Computed values

compound; functional; height of the zirconium atom over the uppermost atoms of the pristine surface [Å]; off-center displacement of Zr [Å]; distance between Zr and the closest Ru atom [Å]; net Bader charge of Zr [e]; maximum host-atom displacement [Å]
Zr in place of one Ru atom in the top plane of the stepped Ru(10-15) surface; rev-vdW-DF2; 0.25; 0.30; 2.69; 1.27; 0.07